Calculated properties

According to CCSD(T)//ωB97X-D3(BJ), the gas-phase dissociative ionization e⁻ + SiMeCl2 → SiCl2 + CH3⁺ + 2 e⁻ (remark: not checked against measurements) has a minimum energy thermochemically required for the reaction at 0 K of 11.80 eV.